DFT-r2SCAN gives Mo3Cd (space group Pm-3n) a bulk modulus K of 222 GPa. BEEF-vdW gives Pd$_{2}$AgCu$_{3}$ (space group Fddd) a cell volume per atom of 14.6 Å^3/atom. CHGNet 0.3.0 (machine-learned potential) predicts that CoPtNi3Al5 (space group I4mm) (+3% biaxial strain in the (001) plane) has a cell volume per atom of 12.7 Å^3/atom. HSE03 predicts that Zn$_{2}$Pd$_{6}$B (space group Fm$\bar{3}$m) (using the Mg$_{2}$Pd$_{6}$B cell parameters) has a calculated energy gap of 0.00 eV. DFT-HSE06 predicts that AgCu$_{5}$Sn$_{2}$ (space group Pmm2) (remark: doubtful: it includes the strain energy of another functional's geometry) has an enthalpy of formation of -0.03 eV/atom. DFT-r2SCAN gives SbFeO$_{3}$ (space group Pnma) (remark: not the ground state) a density ρ of 6.368 g/cm³, an average nearest-neighbor distance ⟨d$_{NN}$⟩ of 2.044 Å, a lattice parameter a of 5.785 Å, a length of lattice vector b of 7.658 Å, a length of lattice vector c of 5.312 Å and a ⟨d$_{NN}$⟩ (Fe site, 6-fold coordination) of 2.081 Å. DFT (LDA) predicts that C$_{8}$H$_{6}$Br$_{4}$ (space group P$\bar{1}$) (under an applied pressure of 4 GPa) has a calculated direct band gap of 2.895 eV. GFN1-xTB (tight binding) gives SiSn (space group P63mc) a bulk modulus K of 64 GPa. evGW@r2SCAN gives Y$_{2}$CoAgO$_{6}$ (space group R$\bar{3}$) (using the Y$_{2}$CoCuO$_{6}$ cell parameters) (remark: doubtful) a calculated energy gap of 0.82 eV. DFT-PBEsol predicts that ordered Li$_{0.5}$K$_{0.5}$PbCl$_{3}$ (space group R3) has a hole eff. mass (directional harmonic avg.) of 0.914 m_0 and a median energy of optical transitions of 6.249 eV. PBEsol+SOC gives Zn$_{2}$Fe$_{3}$Ge (space group R$\bar{3}$m) (parallel magnetic moments) a calculated energy gap of 0.00 eV. PET-OMat-S (machine-learned potential) gives MoCoGaC (space group P6$_{3}$mc) an enthalpy of formation of -0.09 eV/atom.